| compound | symmetry | functional | atomic volume [Å³ per atom] |
|---|---|---|---|
| Ba2HgPuS5 | Cc | r2SCAN+rVV10 | 26.5 |
| LaYCo | Immm | r²SCAN | 27.2 |